Within HSE06 ΔSCF on r²SCAN geometries, a Ga atom (neighbours O at 1.88, 1.90 and 1.90 Å; H at 1.53 Å; nearest metal Ga at 3.20 Å; 1.53 Å from the defect) at an O vacancy holding one H (charge -1; as H on metal; the missing O was bonded to 1 In, 1 Ga and 1 Zn; nearest metals In at 1.9 Å, Ga at 2.1 Å, Zn at 2.1 Å, Ga at 2.8 Å and Ga at 3.2 Å) in amorphous InGaZnO4 (remark: not checked against measurements; a learned potential made the glass; it may ionize in a larger cell; metals trap two of the electrons, and in HSE06 such forms are almost never as stable as charge +1; without the cell's charged background, about 0.2 eV higher per unit of positive charge) is found to have a ΔEB(Ga 2p) with respect to the pristine-film Ga average of -0.06 eV.